| compound | case | functional | remark | e33 piezoelectric coefficient [C/m²] | e31 piezoelectric coefficient [C/m²] | e32 piezoelectric coefficient [C/m²] | e15 piezoelectric coefficient [C/m²] | e24 piezoelectric coefficient [C/m²] |
|---|---|---|---|---|---|---|---|---|
| ZrO2, polar orthorhombic Pca21 structure, O sublattice 3.12% vacant with no charge compensation | zero external stress, Zr32O62 periodic cell, one domain, index 1 for the long axis and 3 for the polar axis, pointing along P relative to fluorite | hybrid DFT (HSE06) | not checked against measurements | -1.71 | -1.78 | -1.73 | -0.29 | 0.64 |
| Gd-doped polar orthorhombic HfO2 (Pca2₁) with Gd on 6.25% of cation sites and charge-compensating vacancies on 1.56% of O sites | single-domain (111) epitaxial film at -3% in-plane biaxial strain, single Hf30Gd2O63 SQS, 1 ∥ long axis, 3 ∥ polarization defined relative to the fluorite phase | r2SCAN+rVV10 | not checked against measurements | -2.07 | -0.87 | -1.66 | -0.09 | 0.77 |